{"compound": "organosilicate glass (SiCOH) with two methyl groups to three Si (modelled as Si27C18O45H54)", "system": "reaction Si-O + CH3OH → Si-OCH3 + H-O of one molecule with one Si-O bond, at one 1.62 Å bond picked as typical, with the attacked Si bonded to 3 O and 1 C, and the leaving O to 2 Si at an angle of 150° to the bond", "method": "r2SCAN+rVV10", "remark": "the glass is a bond-switching model", "change in zero-point energy on forming the prereaction complex from the gas-phase molecule and the empty glass [eV]": 0.05, "zero-point energy correction to the transition-state energy relative to the free gas and the empty glass [eV]": -0.03, "ZPE-corrected minus uncorrected reaction energy (both measured from the free gas and the empty glass) [eV]": 0.06}
{"compound": "silicon (amorphous, hydrogenated, 10 at.% H, cell formula H12Si108)", "system": "reaction Si-H + H2O → Si-OH + H2 of one molecule with one Si-H bond, at one 1.5 Å bond picked for a low product, with the attacked Si bonded to 1 H and 3 Si, and the leaving H to 1 Si", "method": "r2SCAN+rVV10", "remark": "a learned potential made the glass; some cells of the glass have a lower form", "change in zero-point energy on forming the prereaction complex from the gas-phase molecule and the empty glass [eV]": 0.04, "zero-point energy correction to the transition-state energy relative to the free gas and the empty glass [eV]": -0.07, "reaction zero-point correction ΔZPE (vs. free gas and empty glass, by-product outgassed) [eV]": -0.15}
{"compound": "organosilicate glass (SiCOH) with one methyl group to each Si (modelled as Si22C22O33H66)", "system": "reaction Si-CH3 + HF → Si-F + CH4 of one molecule with one Si-CH3 bond, at one 1.86 Å bond picked for a low transition state, with the attacked Si bonded to 2 O and 2 C, and the leaving C to 3 H and 1 Si at angles of 110°, 111° and 112° to the bond", "method": "r2SCAN+rVV10", "remark": "the glass is a bond-switching model", "change in zero-point energy on forming the prereaction complex from the gas-phase molecule and the empty glass [eV]": 0.07, "zero-point energy correction to the transition-state energy relative to the free gas and the empty glass [eV]": -0.02, "reaction zero-point correction ΔZPE (vs. free gas and empty glass, by-product outgassed) [eV]": 0.04}
{"compound": "hydrogenated amorphous silicon nitride (a-SiN:H, 20 at.% H, Si44N62H26 supercell)", "system": "reaction Si-H + HBr → Si-Br + H2 of one molecule with one Si-H bond, cleavage of one 1.48 Å bond chosen for a low-lying product, between an attacked Si bonded to 1 H and 3 N and a leaving H bonded to 1 Si", "method": "r2SCAN+rVV10", "remark": "the glass is a bond-switching model", "change in zero-point energy on forming the prereaction complex from the gas-phase molecule and the empty glass [eV]": 0.05, "zero-point energy correction to the transition-state energy relative to the free gas and the empty glass [eV]": 0.00, "reaction zero-point correction ΔZPE (vs. free gas and empty glass, by-product outgassed) [eV]": -0.10}
{"compound": "SiO2 (amorphous)", "system": "reaction Si-O + H2 → Si-H + H-O of one molecule with one Si-O bond, scission of a representative 1.63 Å bond, with 4 O around the attacked silicon and 2 Si subtending 128° at the leaving oxygen", "method": "r2SCAN+rVV10", "remark": "a learned potential made the glass", "change in zero-point energy on forming the prereaction complex from the gas-phase molecule and the empty glass [eV]": 0.03, "zero-point energy correction to the transition-state energy relative to the free gas and the empty glass [eV]": 0.13, "ZPE-corrected minus uncorrected reaction energy (both measured from the free gas and the empty glass) [eV]": 0.26}
{"compound": "amorphous SiOCN with 11 at.% H (Si40O40N18C10H14 model)", "system": "reaction Si-O + NH3 → Si-NH2 + H-O of one molecule with one Si-O bond, one representative site, d(Si–O) = 1.62 Å, ∠Si–O–Si = 120°, attacked Si bound to 3 O + 1 N, leaving O to 2 Si", "method": "r2SCAN+rVV10", "remark": "the glass is a bond-switching model", "change in zero-point energy on forming the prereaction complex from the gas-phase molecule and the empty glass [eV]": 0.06}
{"compound": "hydrogenated a-SiCN containing 39 atom % H (Si36N22C28H54 supercell)", "system": "reaction Si-H + HF → Si-F + H2 of one molecule with one Si-H bond, cleavage of one 1.5 Å bond chosen for a low-lying transition state, between an attacked Si bonded to 1 H, 2 N and 1 C and a leaving H bonded to 1 Si", "method": "r2SCAN+rVV10", "remark": "the glass is a bond-switching model", "change in zero-point energy on forming the prereaction complex from the gas-phase molecule and the empty glass [eV]": 0.06, "reaction zero-point correction ΔZPE (vs. free gas and empty glass, by-product outgassed) [eV]": -0.14}
{"compound": "amorphous MgSiO3", "system": "reaction Si-O + HF → Si-F + H-O of one molecule with one Si-O bond, at one 1.7 Å bond picked as typical, with the attacked Si bonded to 4 O, and the leaving O to 2 Si and 1 Mg at angles of 110° and 111° to the bond", "method": "r2SCAN+rVV10", "remark": "a learned potential made the glass", "change in zero-point energy on forming the prereaction complex from the gas-phase molecule and the empty glass [eV]": 0.08}